Simulation summary

crystal; symmetry; case; functional; remark; result
monoclinic gallium oxide; -; calcium at the gallium position adjacent to zirconium at the gallium position, lowest formation energy configuration for each q; hybrid DFT (HSE06); "the supercell may bias an open shell's anisotropy; not checked against measurements"; "rate of change of the formation energy with equibiaxial tensile strain in (001), charge +1, Fermi level at the top of the valence band -356 meV/%; formation energy change per unit tensile strain under [100] uniaxial stress, q = +1, E_F at the valence band maximum -77 meV/%"
rutile germanium dioxide; P4_2/mnm, #136; technetium at the germanium position, lowest formation energy configuration for each q; DD-r²SCAN; "the supercell may bias an open shell's anisotropy; not checked against measurements"; "rate of change of the formation energy with equibiaxial tensile strain in (001), charge +1, Fermi level at the top of the valence band -66 meV/%; formation energy change per unit tensile strain under [100] uniaxial stress, q = +1, E_F at the valence band maximum -17 meV/%"
monoclinic hafnium oxide; P2_1/c, #14; carbon at the oxygen position adjacent to lutetium at the hafnium position, lowest formation energy configuration for each q; DFT (r2SCAN); "the supercell may bias an open shell's anisotropy; not checked against measurements"; "rate of change of the formation energy with equibiaxial tensile strain in (001), charge +2, Fermi level at the top of the valence band -132 meV/%; formation energy change per unit tensile strain under [100] uniaxial stress, q = +2, E_F at the valence band maximum -8 meV/%"
baddeleyite (zirconia); -; tantalum at the zirconium position adjacent to yttrium at the zirconium position, lowest formation energy configuration for each q; DD-r²SCAN; "the supercell may bias an open shell's anisotropy; not checked against measurements"; "rate of change of the formation energy with equibiaxial tensile strain in (001), charge +1, Fermi level at the top of the valence band -39 meV/%; formation energy change per unit tensile strain under [100] uniaxial stress, q = +1, E_F at the valence band maximum 1 meV/%"
CaF2; Fm-3m; O on F's site next to interstitial F, in its lowest form at each charge; DD-r²SCAN; "the supercell may bias an open shell's anisotropy; not checked against measurements"; "rate of change of the formation energy with equibiaxial tensile strain in (001), charge -1, Fermi level at the top of the valence band -85 meV/%; strain derivative of the defect formation energy for uniaxial stress along [110] (tensile strain positive), charge state -1, E_F at the VBM, minimum over defect orientations -29 meV/%; upper limit over orientations of the formation energy vs. tensile strain slope, uniaxial stress along [110], charge -1, Fermi energy at the valence band edge -18 meV/%"
rhombohedral lanthanum aluminate; R-3c, #167; titanium at the aluminum position, lowest formation energy configuration for each q; hybrid DFT (HSE06); "rough, as the host's stress is far from linear; the supercell may bias an open shell's anisotropy; not checked against measurements"; "slope of the defect formation energy versus biaxial strain in the (001) plane (tensile positive) for charge state 0 -213 meV/%; minimum ∂E_form/∂ε over orientations, uniaxial tension along [100] with lateral relaxation, charge state 0 -51 meV/%; maximum ∂E_form/∂ε over orientations, uniaxial tension along [100] with lateral relaxation, charge state 0 -44 meV/%"
B1 magnesium oxide; -; lithium at the magnesium position adjacent to scandium at the magnesium position, lowest formation energy configuration for each q; HSEsol; "the supercell may bias an open shell's anisotropy; not checked against measurements"; "lower bound over defect orientations of the formation energy change per unit tensile biaxial strain in the (001) plane, charge +1, Fermi level at VBM -67 meV/%; max. slope of formation energy vs. (001) biaxial tensile strain across orientational variants of the defect, q = +1, E_F = VBM -50 meV/%; strain derivative of the defect formation energy for uniaxial stress along [110] (tensile strain positive), charge state +1, E_F at the VBM, minimum over defect orientations -40 meV/%; upper limit over orientations of the formation energy vs. tensile strain slope, uniaxial stress along [110], charge +1, Fermi energy at the valence band edge -19 meV/%"
rutile tin dioxide; -; indium at the tin position adjacent to nitrogen at the oxygen position, lowest formation energy configuration for each q; DFT (r2SCAN); "the supercell may bias an open shell's anisotropy; not checked against measurements"; "rate of change of the formation energy with equibiaxial tensile strain in (001), charge +3, Fermi level at the top of the valence band -144 meV/%; strain derivative of the defect formation energy for uniaxial stress along [100] (tensile strain positive), charge state +3, E_F at the VBM, minimum over defect orientations -54 meV/%; upper limit over orientations of the formation energy vs. tensile strain slope, uniaxial stress along [100], charge +3, Fermi energy at the valence band edge -4 meV/%"
alpha-quartz SiO2; P3221; Mg on Si's site next to interstitial H, in its lowest form at each charge; DFT (r2SCAN); "the supercell may bias an open shell's anisotropy; not checked against measurements"; "slope of the defect formation energy versus biaxial strain in the (001) plane (tensile positive) for charge state 0 -128 meV/%; minimum ∂E_form/∂ε over orientations, uniaxial tension along [100] with lateral relaxation, charge state 0 -84 meV/%; maximum ∂E_form/∂ε over orientations, uniaxial tension along [100] with lateral relaxation, charge state 0 -5 meV/%"
bixbyite In2O3; Ia-3; Ga on In's site next to N on O's site, in its lowest form at each charge; hybrid DFT (HSE06); "the supercell may bias an open shell's anisotropy; not checked against measurements"; "minimum dE_f/dε over defect orientations for biaxial tensile strain in the (001) plane, charge state 0 31 meV/%; maximum dE_f/dε over defect orientations for biaxial tensile strain in the (001) plane, charge state 0 95 meV/%; minimum ∂E_form/∂ε over orientations, uniaxial tension along [110] with lateral relaxation, charge state 0 -6 meV/%; maximum ∂E_form/∂ε over orientations, uniaxial tension along [110] with lateral relaxation, charge state 0 34 meV/%"
sinoite (disilicon dinitride oxide); -; fluorine at the oxygen position adjacent to a nitrogen-on-oxygen antisite defect, lowest formation energy configuration for each q; DFT (r2SCAN); "the supercell may bias an open shell's anisotropy; not checked against measurements"; "rate of change of the formation energy with equibiaxial tensile strain in (001), charge +1, Fermi level at the top of the valence band -26 meV/%; formation energy change per unit tensile strain under [100] uniaxial stress, q = +1, E_F at the valence band maximum 22 meV/%"
cubic Sc2O3; Ia-3; Al on Sc's site next to N on O's site, in its lowest form at each charge; DFT (r2SCAN); "the supercell may bias an open shell's anisotropy; not checked against measurements"; "minimum dE_f/dε over defect orientations for biaxial tensile strain in the (001) plane, charge state 0 52 meV/%; maximum dE_f/dε over defect orientations for biaxial tensile strain in the (001) plane, charge state 0 106 meV/%; minimum ∂E_form/∂ε over orientations, uniaxial tension along [110] with lateral relaxation, charge state 0 5 meV/%; maximum ∂E_form/∂ε over orientations, uniaxial tension along [110] with lateral relaxation, charge state 0 40 meV/%"
α-alumina; R-3c, #167; calcium at the aluminum position adjacent to the aluminum vacancy, lowest formation energy configuration for each q; DFT (r2SCAN); "the supercell may bias an open shell's anisotropy; not checked against measurements"; "rate of change of the formation energy with equibiaxial tensile strain in (001), charge -3, Fermi level at the top of the valence band -615 meV/%; strain derivative of the defect formation energy for uniaxial stress along [100] (tensile strain positive), charge state -3, E_F at the VBM, minimum over defect orientations -266 meV/%; upper limit over orientations of the formation energy vs. tensile strain slope, uniaxial stress along [100], charge -3, Fermi energy at the valence band edge -156 meV/%"
cubic Y2O3; Ia-3; Co on Y's site, in its lowest form at each charge; DFT (r2SCAN); "the supercell may bias an open shell's anisotropy; not checked against measurements"; "rate of change of the formation energy with equibiaxial tensile strain in (001), charge -1, Fermi level at the top of the valence band 58 meV/%; strain derivative of the defect formation energy for uniaxial stress along [110] (tensile strain positive), charge state -1, E_F at the VBM, minimum over defect orientations 7 meV/%; upper limit over orientations of the formation energy vs. tensile strain slope, uniaxial stress along [110], charge -1, Fermi energy at the valence band edge 39 meV/%"
HfZrO4; Pc; C on O's site next to Y on Hf's site, an ordered alloy, in its lowest form at each charge; hybrid DFT (HSE06); "the pair may not be bound; the supercell may bias an open shell's anisotropy; not checked against measurements"; "rate of change of the formation energy with equibiaxial tensile strain in (001), charge -2, Fermi level at the top of the valence band -233 meV/%; formation energy change per unit tensile strain under [100] uniaxial stress, q = -2, E_F at the valence band maximum -31 meV/%"
beta-silicon nitride; P6_3/m, #176; hafnium at the silicon position adjacent to a silicon-on-nitrogen antisite defect, lowest formation energy configuration for each q; hybrid DFT (HSE06); "the supercell may bias an open shell's anisotropy; not checked against measurements"; "slope of the defect formation energy versus biaxial strain in the (001) plane (tensile positive) for charge state 0 -371 meV/%; minimum ∂E_form/∂ε over orientations, uniaxial tension along [100] with lateral relaxation, charge state 0 -175 meV/%; maximum ∂E_form/∂ε over orientations, uniaxial tension along [100] with lateral relaxation, charge state 0 7 meV/%"